Task: estimate the r2SCAN result for missing O atom near the interface of amorphous SiO2 with amorphous InGaZnO4 (at a depth of 5.6 Å in amorphous SiO2 from interface 1, 2-fold coordinated by Si) (remark: one site in one model; one charge is only metastable; not converged with the cell's size; the same calculation in HSE06 missed its lab check).
Answer: transition level above valence band of amorphous InGaZnO4 (+2/+1) 2.42 eV and transition level above valence band of amorphous InGaZnO4 (+1/0) 2.85 eV

Task: estimate the r2SCAN result for Bi-doped InP (F-43m, 6.25% of P sites substituted, 1.2×10²¹ cm⁻³) (r2SCAN+rVV10-optimized lattice of the undoped material, ordered uncharged dopants) (remark: not checked against measurements).
Answer: mean linear lattice strain if the cell were freed 0.827 %, linear lattice strain per dopant density 6.75 Å³ and computed change in the band gap from the dopants' lattice strain alone -0.145 eV

Q: What does r2SCAN give for interstitial H (charge 0; as H on metal; nearest metals Zn at 1.7 Å, Zn at 1.9 Å, Zn at 2.5 Å, Zn at 3.1 Å and Zn at 3.1 Å) in a-In-Zn-O (cation ratio In:Zn = 1:1) (remark: not checked against measurements; a learned potential made the glass; the structure isn't a minimum in HSE06; this form is never the stable one in HSE06)?
A: The standard deviation of the whole ESR pattern from In, Ga and H hyperfine splittings is 15.2 mT, the standard deviation of the whole ESR pattern from In, Ga and H hyperfine splittings (without the nucleus that adds most) is 5.4 mT and the participation ratio of the spin (as a share of a cell of about 160 atoms) is 0.049.

Q: What does HSE06 give for the point defect Ir_Ga in beta-gallium oxide in C2/m, no. 12 (4i Wyckoff site, 6 O neighbours, mean distance 2.00 Å)?
A: The emission width at 300 K (hole capture at charge 0) is 0.59 eV.